Simulation summary

Calculations on CaAu4As2 (R-3m) with PET-MAD-S 1.6 (machine-learned potential) yield a bulk elastic modulus of 76 GPa.
With PET-OMat-S (machine-learned potential), we obtain for CdSrBa2Te4 (P2/m) a bulk elastic modulus of 30 GPa.
Calculations on TiNbCo2Cu (Ama2) with PET-OMat-S (machine-learned potential) yield a bulk elastic modulus of 166 GPa.
With PET-OMat-S (machine-learned potential), we obtain for Ir4Co4RhTa3 (P2/m) a bulk elastic modulus of 269 GPa.
With MACE-MPA-0 (machine-learned potential), we obtain for V5RhZn2 (P-4m2) a bulk elastic modulus of 145 GPa.
With rVV10, we obtain for SiSe2 (P-3m1) a bulk elastic modulus of 40 GPa.
With PET-MAD-S 1.6 (machine-learned potential), we obtain for ordered Ba0.8Sr0.2Te (R-3m) a bulk elastic modulus of 31 GPa.
With PET-MAD-S 1.6 (machine-learned potential), we obtain for Al3In4Sb2As5 (R3m) a bulk elastic modulus of 56 GPa.
Calculations on Co4Mn2SiGe (P4/mmm) with DFT (PBEsol) yield a bulk elastic modulus of 236 GPa.
With MACE-MPA-0 (machine-learned potential), we obtain for Al2Co3Nb3 (R32) a bulk elastic modulus of 191 GPa.
Calculations on Ga5IrTi (P4/mmm) with PET-OMat-S (machine-learned potential) yield a bulk elastic modulus of 104 GPa.
Calculations on AlZn2NSe2 (Cmc2_1) with DFT (PBEsol) yield a bulk elastic modulus of 94 GPa.
Calculations on CdLiBN2 (I-4m2) with PET-OMAD-S (machine-learned potential) yield a bulk elastic modulus of 79 GPa.
With MACE-MPA-0 (machine-learned potential), we obtain for RhCo6Pt (P4/mmm) a bulk elastic modulus of 204 GPa.
Calculations on Pd3V2S8 (P-3m1) with PET-OMat-S+D3(BJ) (machine-learned potential) yield a bulk elastic modulus of 28 GPa.
Calculations on Sn3HfSSe7 (Cm) with r2SCAN+rVV10 yield a bulk elastic modulus of 32 GPa.
Calculations on PtNb (R-3m) with r2SCAN meta-GGA yield a bulk elastic modulus of 231 GPa.
With PET-MAD-S 1.6 (machine-learned potential), we obtain for LaSr5N4 (C2/m) a bulk elastic modulus of 46 GPa.
With GFN1-xTB (tight binding), we obtain for MgPb5Se6 (C2/m) a bulk elastic modulus of 84 GPa.
Calculations on Ir3Pt4Cu (P4/mmm) (on the lattice of Co3Pt4Cu) with r2SCAN meta-GGA yield a bulk elastic modulus of 424 GPa.
Calculations on Ca2ZnO3 (P-3m1) with DFT (PBEsol) yield a bulk elastic modulus of 133 GPa.
Calculations on In4B2Sb3As3 (P-4m2) with PET-MAD-S 1.6 (machine-learned potential) yield a bulk elastic modulus of 63 GPa.
Calculations on ordered Ta0.5Nb0.5Ir5 (C2/m) with PET-MAD-S 1.6 (machine-learned potential) yield a bulk elastic modulus of 267 GPa.
With MACE-MPA-0 (machine-learned potential), we obtain for FeNi2Pd4Co (P4mm) a bulk elastic modulus of 177 GPa.